{"compound": "monoclinic Mg2O8Pt3", "space_group": "C2/m", "system": "Mg(Pt) defect, site 2a at 0 0 0, in equilibrium with the phases into which the crystal would decompose", "method": "r²SCAN with HSE06 band edges", "formation energy in the -2 charge state with the Fermi level at the valence band maximum [eV]": 3.36}
{"compound": "orthorhombic S7Sb2Ta2", "space_group": "Imm2", "system": "Br(S) defect, site 4d at 0 0.39 0.58, in the growth that favours it most", "method": "r²SCAN+rVV10 with HSE06 band edges", "remark": "further charges may be stable", "formation energy in the +1 charge state with the Fermi level at the valence band maximum [eV]": 0.95, "formation energy in the 0 charge state with the Fermi level at the valence band maximum [eV]": 1.59}
{"compound": "monoclinic O4SnTi", "space_group": "Cm", "system": "N(O) defect, site 2a at 0.79 0 0.45, in the growth that favours it most", "method": "r²SCAN with HSE06 band edges", "formation energy in the +3 charge state with the Fermi level at the valence band maximum [eV]": 0.00, "formation energy in the +2 charge state with the Fermi level at the valence band maximum [eV]": 1.32, "formation energy in the 0 charge state with the Fermi level at the valence band maximum [eV]": 2.86, "formation energy in the -1 charge state with the Fermi level at the valence band maximum [eV]": 4.64}
{"compound": "columbite-type zinc metavanadate", "system": "F(O) defect, site 8d at 0.25 0.36 0.4, in the growth that favours it most", "method": "r²SCAN with HSE06 band edges", "remark": "further charges may be stable", "formation energy in the +1 charge state with the Fermi level at the valence band maximum [eV]": -2.33, "formation energy in the 0 charge state with the Fermi level at the valence band maximum [eV]": 0.45}
{"compound": "Sr2MgAs2", "space_group": "Cmc21", "system": "O on As's site, site 4a at 0 0.17 0.73, in the growth that favours it most", "method": "r²SCAN+rVV10 with HSE06 band edges", "formation energy in the +1 charge state with the Fermi level at the valence band maximum [eV]": 0.55, "formation energy in the 0 charge state with the Fermi level at the valence band maximum [eV]": 1.90, "formation energy in the -1 charge state with the Fermi level at the valence band maximum [eV]": 3.66, "formation energy in the -2 charge state with the Fermi level at the valence band maximum [eV]": 5.62, "formation energy in the -3 charge state with the Fermi level at the valence band maximum [eV]": 8.05}
{"compound": "rhombohedral Lu3O6Sc", "space_group": "R-3", "system": "Zr(Lu) defect, in the growth that favours it most", "method": "r²SCAN with HSE06 band edges", "formation energy in the +1 charge state with the Fermi level at the valence band maximum [eV]": -4.32, "formation energy in the 0 charge state with the Fermi level at the valence band maximum [eV]": 0.70, "formation energy in the -1 charge state with the Fermi level at the valence band maximum [eV]": 6.42, "formation energy in the -2 charge state with the Fermi level at the valence band maximum [eV]": 12.27, "formation energy in the -3 charge state with the Fermi level at the valence band maximum [eV]": 18.32}
{"compound": "monoclinic B3HoLi6O9", "space_group": "P21/c", "system": "Mg(Ho) defect, in the growth that favours it most", "method": "r²SCAN with HSE06 band edges", "remark": "further charges may be stable", "formation energy in the 0 charge state with the Fermi level at the valence band maximum [eV]": 1.56, "formation energy in the -1 charge state with the Fermi level at the valence band maximum [eV]": 3.41}
{"compound": "rock-salt lead selenide", "space_group": "Fm-3m", "system": "V(Se) defect, in the growth that favours it most", "method": "r²SCAN+rVV10 with HSE06 band edges", "remark": "further charges may be stable", "formation energy in the +2 charge state with the Fermi level at the valence band maximum [eV]": 0.14, "formation energy in the +1 charge state with the Fermi level at the valence band maximum [eV]": 0.74, "formation energy in the 0 charge state with the Fermi level at the valence band maximum [eV]": 1.33}